Computed values

r2SCAN with HSE06 band edges gives P on Hf's site in HfSiO4 (space group I41/amd) (remark: a further charge may be stable; this method missed its lab check) a highest stable charge of 1 e and a lowest stable charge of -3 e.
HSE06 gives Re on Ga's site in beta-Ga2O3 (space group C2/m) (on the 4i site with 6 O neighbours at a mean 2.00 Å) (remark: the carriers may be the host's own; a charge may not be stable; a further charge may be stable) a highest stable charge of 4 e.
r2SCAN+rVV10 with HSE06 band edges predicts that N on Se's site in 2H-MoSe2 (space group P63/mmc) (remark: this method missed its lab check) has a highest stable charge of 0.00 e and a lowest stable charge of -1 e.
HSE06 predicts that boron at an interstitial site (B_i) in 2H-MoS2 (remark: a lower state may be missing; a charge may not be stable; a further charge may be stable; this method missed its lab check) has a highest stable charge of 3 e.
r2SCAN with HSE06 band edges predicts that cobalt at an interstitial site (Co_i) in wurtzite BeO (space group P63mc, No. 186) (remark: a lower state may be missing; a further charge may be stable) has a highest stable charge of 3 e and a lowest stable charge of -3 e.
DD-RSH-CAM predicts that phosphorus on the oxygen site (P_O) in monoclinic ZrO2 (space group P21/c, No. 14) (Wyckoff position 4e, coordinated by 3 Zr and 1 O at an average distance of 2.21 Å) (remark: a further charge may be stable; this method missed its lab check) has a highest stable charge of 5 e and a lowest stable charge of -1 e.
r2SCAN+rVV10 with HSE06 band edges gives fluorine at an interstitial site (F_i) in tellurantimony (Sb2Te3) (remark: a lower state may be missing; this method missed its lab check) a highest stable charge of 0.00 e and a lowest stable charge of -1 e.
HSE06 predicts that silver on the aluminum site (Ag_Al) in α-Al2O3 (space group R-3c, No. 167) has a highest stable charge of 2 e and a lowest stable charge of -2 e.
r2SCAN with HSE06 band edges gives silver on the hafnium site (Ag_Hf) in HfO2 (space group Pca21, No. 29) (remark: the carriers may be the host's own; a charge may not be stable) a highest stable charge of 1 e.
DD-RSH-CAM gives Se on Ge's site in diamond-cubic Ge (space group Fd-3m) (remark: a further charge may be stable; a charge may not be stable; this method missed its lab check) a highest stable charge of 2 e.
HSE06 gives molybdenum on the aluminum site (Mo_Al) in wurtzite AlN a highest stable charge of 3 e and a lowest stable charge of -2 e.
HSE06 gives aluminum at an interstitial site (Al_i) in rutile SnO2 (remark: a further charge may be stable; a lower state may be missing; this method missed its lab check) a highest stable charge of 3 e and a lowest stable charge of 0.00 e.
r2SCAN with HSE06 band edges predicts that vanadium (V, which isn't a vacancy) on La's site in hexagonal La2O3 (space group P-3m1) (remark: a further charge may be stable; this method missed its lab check) has a highest stable charge of 2 e.
DD-RSH-CAM gives bismuth on the silicon site (Bi_Si) in zincblende GeSi (remark: this method missed its lab check) a highest stable charge of 1 e and a lowest stable charge of 0.00 e.
r2SCAN with HSE06 band edges gives gold at an interstitial site (Au_i) in wurtzite GaN (space group P63mc, No. 186) (remark: a lower state may be missing) a highest stable charge of 1 e and a lowest stable charge of 0.00 e.
r2SCAN with HSE06 band edges gives antimony on the zinc site (Sb_Zn) in inverse spinel SnZn2O4 (space group P4122, No. 91) (Wyckoff position 4c, coordinated by 4 O at an average distance of 1.99 Å) (remark: a further charge may be stable) a highest stable charge of 3 e and a lowest stable charge of 0.00 e.
DD-RSH-CAM predicts that tungsten on the niobium site (W_Nb) in ferroelectric NbLiO3 (space group R3c, No. 161) has a highest stable charge of 1 e.
DD-RSH-CAM gives sulfur on the oxygen site (S_O) in ferroelectric TaLiO3 (space group R3c, No. 161) (remark: a further charge may be stable) a highest stable charge of 4 e and a lowest stable charge of 0.00 e.
DD-RSH-CAM gives indium on the titanium site (In_Ti) in rutile (TiO2) (remark: a lower state may be missing; a further charge may be stable; this method missed its lab check) a highest stable charge of 1 e and a lowest stable charge of -1 e.
DD-RSH-CAM predicts that carbon on the germanium site (C_Ge) in Ge4Se3S (space group P-1, No. 2) (ordered-alloy cell, site 2i, Se coordination number 3, mean interatomic distance to these Se atoms 2.55 Å) (remark: a charge may not be stable) has a highest stable charge of 2 e.
r2SCAN with HSE06 band edges predicts that vanadium on the silicon site in low quartz (SiO2) (remark: this method missed its lab check) has a highest stable charge of 1 e and a lowest stable charge of -1 e.
DD-RSH-CAM gives As on C's site in B4C (space group Cm) (on the 2a site with 6 B neighbours at a mean 1.74 Å) (remark: this method missed its lab check) a highest stable charge of 1 e and a lowest stable charge of -1 e.
DD-RSH-CAM predicts that hydrogen on the sulfur site (H_S) in zincblende CdS (space group F-43m, No. 216) (remark: this method missed its lab check) has a highest stable charge of 1 e.
r2SCAN with HSE06 band edges gives molybdenum on the yttrium site (Mo_Y) in rhombohedral YOF a highest stable charge of 3 e.
HSE06 gives carbon at an interstitial site (C_i) in ZrHfO4 (space group Cmmm, No. 65) (remark: a lower state may be missing; a further charge may be stable; this method missed its lab check) a highest stable charge of 4 e and a lowest stable charge of -2 e.
r2SCAN with HSE06 band edges predicts that lanthanum on the silicon site (La_Si) in beta-Si3N4 (remark: a further charge may be stable; this method missed its lab check) has a highest stable charge of 0.00 e and a lowest stable charge of -1 e.
r2SCAN with HSE06 band edges predicts that interstitial Ru in β-MoSi2 (space group P6222) (remark: a lower state may be missing; this method missed its lab check) has a highest stable charge of 0.00 e and a lowest stable charge of -2 e.
r2SCAN+rVV10 with HSE06 band edges predicts that F on Se's site in cristobalite-like GeSe2 (space group I-42d) (remark: this method missed its lab check) has a highest stable charge of 1 e and a lowest stable charge of -1 e.
HSE06 predicts that hydrogen at an interstitial site (H_i) in GeAsSe (space group Pnna, No. 52) (remark: a lower state may be missing) has a highest stable charge of 1 e and a lowest stable charge of -1 e.
r2SCAN with HSE06 band edges predicts that chlorine on the oxygen site (Cl_O) in B-Nb2O5 (8f Wyckoff site, 2 Nb neighbours, mean distance 1.94 Å) (remark: a further charge may be stable; this method missed its lab check) has a highest stable charge of 1 e and a lowest stable charge of 0.00 e.
HSE06 gives beryllium on the boron site (Be_B) in h-BN (space group P63/mmc, No. 194) (remark: a further charge may be stable; not checked against measurements) a highest stable charge of 0.00 e and a lowest stable charge of -1 e.
HSE06 predicts that cobalt on the gallium site (Co_Ga) in zincblende GaP (remark: this method missed its lab check) has a highest stable charge of 0.00 e.